First-principles data

[PBEsol+DMFT at 600 K] NiAlO2(OH)2 (space group Pmc21), double counting: following, kelvin: 600: magnetic-ion contribution to the states at the poorer edge of that gap = 0.00 %
[PBEsol+DMFT at 600 K] Ni₂KO₄ (space group P2₁/m, monoclinic), double counting: following, kelvin: 600: magnetic-ion contribution to the states at the poorer edge of that gap = 0.00 %
[r2SCAN+DMFT at 600 K] α-MnMoO4-type chromium(III) vanadate (space group C2/m, monoclinic): magnetic-ion contribution to the states at the poorer edge of that gap = 31 %
[PBEsol+DMFT at 600 K] RbFe(CO3)2 (space group R-3): magnetic-ion contribution to the states at the poorer edge of that gap = 40 %
[PBEsol+DMFT at 600 K] FeSiO4 (space group C2/c), double counting: following, bands: pbesol, kelvin: 600: magnetic-ion contribution to the states at the poorer edge of that gap = 45 %
[r2SCAN+DMFT at 600 K] 1T-vanadium(IV) sulfide: magnetic-ion contribution to the states at the poorer edge of that gap = 0.00 %
[r2SCAN+DMFT at 600 K] YNi3Al4O12 (space group Im-3), double counting: following, bands: r2scan, kelvin: 600: magnetic-ion contribution to the states at the poorer edge of that gap = 27 %
[PBEsol+DMFT at 600 K] beta-manganese(IV) oxide (space group P4₂/mnm, tetragonal), double counting: following, bands: pbesol, kelvin: 600: magnetic-ion contribution to the states at the poorer edge of that gap = 64 %